Simulation summary

Q: What does optB86b-vdW give for a bilayer of SnSSe (S-Sn-Se from the bottom) on HfSe2 in AbC BaC stacking (sites lettered from the bottom, anions in capitals, strained to a common lattice) (remark: not checked against measurements; sensitive to the choice of valence shells)?
A: The ΔE vs. AbC AcB stacking is 7.98 meV per unit cell and the distance from the top atomic plane of the lower layer to the bottom atomic plane of the upper layer is 3.037 Å.

Q: What does r2SCAN+rVV10 give for a bilayer of SnSSe (Se-Sn-S from the bottom) on SnS2 with its upper layer shifted 5/6 of the cell's long diagonal from AbC CbA stacking (sites lettered from the bottom, anions in capitals, strained to a common lattice, AbC AcB is at 1/3) (remark: not checked against measurements)?
A: The ΔE vs. AbC AcB stacking is 48.49 meV per unit cell, the distance from the top atomic plane of the lower layer to the bottom atomic plane of the upper layer is 3.547 Å and the potential step ΔV (upper minus lower vacuum) is -298.6 mV.

Q: What does HSE06-D3(BJ) on r2SCAN+rVV10 geometries give for a bilayer of BiTeBr (Te-Bi-Br from the bottom) midway between AbC AcB and AbC BaC stacking (sites lettered from the bottom, anions in capitals) (remark: not checked against measurements; sensitive to the layer spacing, which this method didn't relax)?
A: The ΔE vs. AbC AcB stacking is 27.63 meV per unit cell.

Q: What does LDA give for a PtSSe (Se-Pt-S from the bottom) on ZrS<sub>2</sub> bilayer with the top layer displaced halfway from the AbC AcB toward the AbC BaC stacking (sites lettered from the bottom, anions in capitals, strained to a common lattice) (remark: not checked against measurements)?
A: The ΔE vs. AbC AcB stacking is 26.09 meV per unit cell, the distance from the top atomic plane of the lower layer to the bottom atomic plane of the upper layer is 2.979 Å and the potential step ΔV (upper minus lower vacuum) is -608.0 mV.

Task: estimate the optB86b-vdW result for a bilayer of PtSSe (Se-Pt-S from the bottom) on PtS2 midway between AbC AcB and AbC BaC stacking (sites lettered from the bottom, anions in capitals, strained to a common lattice) (remark: not checked against measurements; sensitive to the choice of valence shells).
Answer: ΔE vs. AbC AcB stacking 31.50 meV per unit cell and distance from the top atomic plane of the lower layer to the bottom atomic plane of the upper layer 3.019 Å